DFT results

crystal  case  functional  remark  result
surface reaction Si<sub>2</sub>H<sub>6</sub>* → SiH<sub>3</sub>SiH<sub>2</sub>* + H* over PtSi(011), Si-terminated, axes b < a < c, with a preadsorbed Si density of 15.8 per nm²  surface cell area 1.58 nm²  harmonic transition-state theory on rev-vdW-DF2  this method missed its lab check on clean surfaces' barriers; the surface itself rearranges; the layer rearranges into a lower form than its reference; an adsorbed state may be short-lived; the search may have missed a lower arrangement of the layer  log10 of the reverse rate coefficient in s⁻¹ per surface site at 300 °C, for unit coverages of the reacting species -4.6
the reaction Ru(C6H6)* → Ru(cyclo[CCHCHCHCHCH])* + H* on Ru(0001)  -  harmonic transition-state theory on rev-vdW-DF2  this method missed its lab check on barriers; an adsorbate's ring lies on the surface, and has nearly left its metal  log10 of the reverse rate coefficient in s⁻¹ per surface site at 300 °C, for unit coverages of the reacting species 1.7
the reaction SiH2I2* → SiHI2* + H* on Si-terminated tetragonal MoSi2(112) precovered with 6.5 Br per nm²  1.24 nm² cell  harmonic transition-state theory on optB88-vdW//rev-vdW-DF2  the same calculation in rev-vdW-DF2 missed its lab check on clean surfaces' barriers; the surface itself rearranges; the layer rearranges into a higher form than its reference, and a lower one may exist; the layer has a lower arrangement that the search missed  log10 of the reverse rate coefficient in s⁻¹ per surface site at 300 °C, for unit coverages of the reacting species 0.7
SiH<sub>2</sub>I<sub>2</sub>* dissociation to SiH<sub>2</sub>I* and I* on the Co/Si-terminated CoSi(100) surface at a preadsorbed CO coverage of 3.4 nm⁻²  surface cell area 1.17 nm²  harmonic transition-state theory on RPBE//rev-vdW-DF2  -  log10 of the reverse rate coefficient in s⁻¹ per surface site at 300 °C, for unit coverages of the reacting species 3.8; log10 of the reactive sticking coefficient at 300 °C, neglecting site blocking by the layer -0.1
the reaction HCOOH* + Cl* → HCOO* + HCl* on Mo(321) precovered with 7.2 Cl per nm²  1.11 nm² cell  harmonic transition-state theory on rev-vdW-DF2  this method missed its lab check on clean surfaces' barriers; the barrier may be too high, as the path starts above the reactants' lowest state; the layer rearranges into a higher form than its reference, and a lower one may exist  log10 of the reverse rate coefficient in s⁻¹ per surface site at 300 °C, for unit coverages of the reacting species 6.8
the reaction Si2H6* → 2 SiH3* on Ni/Si-terminated NiSi(111) precovered with 1.9 dmap per nm²  1.54 nm² cell, dmap: 1-dimethylamino-2-propoxide  harmonic transition-state theory on optB88-vdW//rev-vdW-DF2  the same calculation in rev-vdW-DF2 missed its lab check on clean surfaces' barriers; the layer has a lower arrangement that the search missed  log10 of the reverse rate coefficient in s⁻¹ per surface site at 300 °C, for unit coverages of the reacting species -5.8; log10 of the reactive sticking coefficient at 300 °C, neglecting site blocking by the layer -6.2
reaction Co(CH3CH(CH3)NCHCHNC(CH3)CH3)(iPr-dad)* → Co(iPr-dad)* + CH3CH(CH3)NCHCHNC(CH3)CH3* on Al/Co-terminated CoAl(110)  iPr-dad: 1,4-diisopropyl-1,4-diazabutadiene  harmonic transition-state theory on rev-vdW-DF2  this method missed its lab check on barriers; the barrier may be far too high, as the path may not begin at the reactant's lowest pose  log10 of the reverse rate coefficient in s⁻¹ per surface site at 300 °C, for unit coverages of the reacting species 0.5
reaction Ti(CH3)2Cp2* → Ti(cyclo[CCHCHCHCH])(CH3)2(Cp)* + H* on Si/Ti-terminated Ti5Si3(0001)  -  harmonic transition-state theory on r2SCAN+rVV10//rev-vdW-DF2  the same calculation in rev-vdW-DF2 missed its lab check on barriers; run without spin, with rev-vdW-DF2's change with spin added; the program warned about an electronic state; an adsorbate's ring lies on the surface, and has nearly left its metal; the barrier may be too low, as DFT didn't follow the whole path  log10 of the reverse rate coefficient in s⁻¹ per surface site at 300 °C, for unit coverages of the reacting species -5.3
surface reaction Rh(CH<sub>2</sub>CHCH<sub>2</sub>)<sub>3</sub>_ads → Rh(CH<sub>2</sub>CHCH<sub>2</sub>)<sub>2</sub>_ads + CH<sub>2</sub>CHCH<sub>2</sub>_ads over Rh(100)  -  harmonic transition-state theory on r2SCAN+rVV10//rev-vdW-DF2  the same calculation in rev-vdW-DF2 missed its lab check on barriers; the path may not begin at the reactant's pose; it probably has a faster way to split; the saddle is mainly another motion than the bond's breaking  log10 of the reverse rate coefficient in s⁻¹ per surface site at 300 °C, for unit coverages of the reacting species 4.9; log10 γ at 300 °C, γ = reaction probability per gas-surface collision 0.0
the reaction CH4* → CH3* + H* on Si-terminated CoSi2(111) precovered with 5.4 CH3 per nm²  1.12 nm² cell  harmonic transition-state theory on r2SCAN+rVV10//rev-vdW-DF2  the same calculation in rev-vdW-DF2 missed its lab check on clean surfaces' barriers; the surface itself rearranges; the layer rearranges into a lower form than its reference  log10 of the reverse rate coefficient in s⁻¹ per surface site at 300 °C, for unit coverages of the reacting species -2.7
Si<sub>2</sub>H<sub>6</sub>* + I* → SiH<sub>3</sub>SiH<sub>2</sub>* + HI* at the Si-terminated (110) facet of Mo<sub>3</sub>Si with 5.9 I per nm² already preadsorbed  surface cell area 1.35 nm²  harmonic transition-state theory on rev-vdW-DF2  this method missed its lab check on clean surfaces' barriers; the barrier may be too high, as the path starts above the reactants' lowest state; the layer rearranges into a higher form than its reference, and a lower one may exist  log10 of the reverse rate coefficient in s⁻¹ per surface site at 300 °C, for unit coverages of the reacting species 1.6
the reaction Al(CH3CH(CH2)CH3)3* + CuI* → Al(CH3CH(CH2)CH3)3I* + Cu* on Al/Cu-terminated η2-CuAl(001) (axes b < c < a)  -  harmonic transition-state theory on r2SCAN+rVV10//rev-vdW-DF2  the same calculation in rev-vdW-DF2 missed its lab check on barriers; only an estimate, as no saddle converged  log10 of the reverse rate coefficient in s⁻¹ per surface site at 300 °C, for unit coverages of the reacting species 13.1
reaction Ir(EtCp)(chd)* → Ir(cyclo[CH2CHCHCHCHCH])(EtCp)* + H* on Ir(100)  chd: 1,3-cyclohexadiene  harmonic transition-state theory on optB88-vdW//rev-vdW-DF2  the same calculation in rev-vdW-DF2 missed its lab check on barriers; an adsorbate's ring lies on the surface, and has nearly left its metal  log10 of the reverse rate coefficient in s⁻¹ per surface site at 300 °C, for unit coverages of the reacting species -25.0
the reaction SiHI2* → SiI2* + H* on Si-terminated HfSi(210) (axes b < c < a)  -  harmonic transition-state theory on RPBE//rev-vdW-DF2  -  log10 of the reverse rate coefficient in s⁻¹ per surface site at 300 °C, for unit coverages of the reacting species 10.3
the reaction SiH2Cl2* → SiH2Cl* + Cl* on Si-terminated C54-TiSi2(111) precovered with 4.4 CH3CH(CH3)O per nm²  1.36 nm² cell  harmonic transition-state theory on RPBE//rev-vdW-DF2  the surface itself rearranges; the layer rearranges into a higher form than its reference, and a lower one may exist; the layer has a lower arrangement that the search missed; counts from the reactant's rearranged layer; the top may be too high, as its layer is in a higher form than the reactant's; the search may have missed a lower arrangement of the layer; getting through the layer probably has a higher barrier  log10 of the reverse rate coefficient in s⁻¹ per surface site at 300 °C, for unit coverages of the reacting species 8.9
reaction SiH<sub>4</sub>* → SiH<sub>3</sub>* + H* on Ru/Si-terminated CsCl-type RuSi(110) with 2.1 trimethylenemethane (tmm) per nm² preadsorbed  0.97 nm² cell, tmm: trimethylenemethane  harmonic transition-state theory on RPBE//rev-vdW-DF2  -  log10 of the reverse rate coefficient in s⁻¹ per surface site at 300 °C, for unit coverages of the reacting species 9.2; log10 of the reactive sticking coefficient at 300 °C, neglecting site blocking by the layer 0.0
the reaction Al(CH3CH(CH2)CH3)2(Cp)* → Al(CH3CH(CH2)CH3)(Cp)* + CH3CH(CH2)CH3* on Al-terminated NiAl(100)  -  harmonic transition-state theory on RPBE//rev-vdW-DF2  an adsorbate's ring lies on the surface, and has nearly left its metal  log10 of the reverse rate coefficient in s⁻¹ per surface site at 300 °C, for unit coverages of the reacting species -2.0
reaction SiCl* → Cl* + Si* on Si-terminated tetragonal WSi2(112) precovered with 14.5 Si per nm²  surface cell area 1.24 nm²  harmonic transition-state theory on r2SCAN+rVV10//rev-vdW-DF2  the same calculation in rev-vdW-DF2 missed its lab check on clean surfaces' barriers; the surface itself rearranges; the search may have missed a lower arrangement of the layer  log10 of the reverse rate coefficient in s⁻¹ per surface site at 300 °C, for unit coverages of the reacting species 1.5
Ru(C<sub>2</sub>H<sub>4</sub>)Cl(CO)<sub>3</sub>(ads) → RuCl(CO)<sub>3</sub>(ads) + C<sub>2</sub>H<sub>4</sub>(ads) on mixed-terminated (Al/Ru) RuAl(110)  -  harmonic transition-state theory on RPBE//rev-vdW-DF2  no saddle was found on the path  log10 of the reverse rate coefficient in s⁻¹ per surface site at 300 °C, for unit coverages of the reacting species 10.5